{"compound": "Zr2Cu2GeSiSb2", "space_group": "#115", "method": "PET-OMat-S (machine-learned potential)", "GH [GPa]": 40.57, "Hill-averaged Young's modulus [GPa]": 107.6, "c11 [GPa]": 153.1, "c12 [GPa]": 88.57, "c13 [GPa]": 81.55, "c33 [GPa]": 125.5}
{"compound": "CrW3C2N2", "space_group": "#187", "method": "optB86b-vdW", "R(589 nm) [%]": 60.77, "n(589 nm)": 3.469, "imaginary refractive index (589 nm)": 3.925, "n(193 nm)": 1.999, "imaginary refractive index (193 nm)": 2.321}
{"compound": "HfZr2Ru4Ge2Si2", "space_group": "#71", "method": "GGA-PBEsol", "volume [Å^3/atom]": 15.7}
{"compound": "intermetallic Mn5Pt4Au", "space_group": "#123", "system": "spin polarization neglected", "method": "GGA-PBEsol", "volume [Å^3/atom]": 12.9}